## Cs5 N3 Se2 (#15)
DFT (r2SCAN) results
formation energy per atom: -0.8 eV atom⁻¹

## Fe7 N2 Ni1 (#38)
DFT (r2SCAN) results
formation energy per atom: -0.1 eV atom⁻¹

## Ni7Cu (P4/mmm)
DFT (r2SCAN) results
formation energy per atom: 0.0 eV atom⁻¹

## Cl9 Fe2 K3 (#160)
r²SCAN+U+rVV10 results
formation energy per atom: -1.6 eV atom⁻¹

## F6 Li1 Mg1 Mo1 (#8)
r²SCAN+U results
formation energy per atom: -3.2 eV atom⁻¹

## I1 Sc1 Se1 (#129)
r²SCAN+rVV10 results
formation energy per atom: -1.6 eV atom⁻¹

## K2NiF4-type Ba2RuO4 (I4/mmm)
DFT (r2SCAN) results
formation energy per atom: -2.3 eV atom⁻¹

## Cr1 Hf1 O6 Ta1 (#102)
DFT (PBE) results
formation energy per atom: -2.8 eV atom⁻¹